First-principles data

| Formula | Symmetry | System | Functional | Remark | Formation energy from the elements [eV/atom] | experiment |
|---|---|---|---|---|---|---|
| CrCo3 | Pm-3m | - | PET-OMat-S (machine-learned potential) | - | 0.04 | - |
| Au2ScLuBa2Te6 | C2/m | - | PET-OMat-S (machine-learned potential) | - | -1.16 | - |
| InMnSi | Pnma | - | r2SCAN+rVV10 | - | 0.35 | - |
| Au2ScCaGe2 | P-3m1 | - | AM05 | doubtful: it includes the strain energy of another functional's geometry | -0.71 | - |
| Ac2SeTeCl2 | P-3m1 | - | DFT-PBEsol | - | -2.00 | - |
| ordered Hf0.25Zr0.75Se2 | P-4m2 | - | MACE-MPA-0+D3(BJ) (machine-learned potential) | - | -1.10 | - |
| Sb4As2SeS2 | P-1 | ordered P-1 structure | optB88-vdW | doubtful: it includes the strain energy of another functional's geometry | -0.16 | - |
| RuCs2Cl2Br4 | I4/mmm | - | SevenNet-0 (machine-learned potential) | doubtful: it relaxed to a cell whose proportions differ from the given one's by over 8% | -1.22 | - |
| pyrite-type SiO2 | Pa-3 | - | SevenNet-l3i5+D3(BJ) (machine-learned potential) | - | -2.37 | SiO2 (phase not stated): formation enthalpy -910.9 kJ/mol (298.15 K, solid) |
| Co8NbW2Ti | P3m1 | - | MACE-MPA-0 (machine-learned potential) | - | -0.11 | - |
| IrSrBa2S6 | Fm-3m | - | DFT (LDA) | doubtful: it includes the strain energy of another functional's geometry | -1.22 | - |
| PbSr3H2 | Cmcm | - | r2SCAN+rVV10 | - | -0.71 | - |
| ordered Sc3Zr0.5Ti0.5O | Cm | - | DFT-PBEsol | - | -1.19 | - |
| ordered W0.5Mo0.5Ni | P4/mmm | - | MS2 | - | 0.08 | - |
| AuHf4GeC2 | P-6m2 | - | PET-OMat-S (machine-learned potential) | - | -0.81 | - |
| K2CdSnCl6 | R3 | - | DFT-PBEsol | - | -1.47 | - |
| Mg3CdIr4Rh4Al4 | P-43m | - | SevenNet-0 (machine-learned potential) | - | -0.70 | - |
| ReCoSe4 | Cmmm | - | DFT (LDA) | - | 0.03 | - |
| Zn5Cu | Cmmm | - | RPA@r2SCAN | - | -0.03 | - |
| InPtTi6 | Pm-3 | - | DFT-PBEsol | - | -0.41 | - |
| ordered NiBr0.5Cl1.5 | P-1 | P-1-ordered, unlike-pair fraction 50% | SevenNet-0 (machine-learned potential) | doubtful: it includes the strain energy of another functional's geometry | -0.46 | - |
| Cs2BaIrO4 | I-4m2 | - | vdW-DF-C09 | not the ground state; doubtful: it includes the strain energy of another functional's geometry | -1.77 | - |
| Ga5NiLu | P4/mmm | - | hybrid DFT (HSE06) | - | -0.48 | - |
| InPd2Zn | P63/mmc | - | DFT (LDA) | - | -0.37 | - |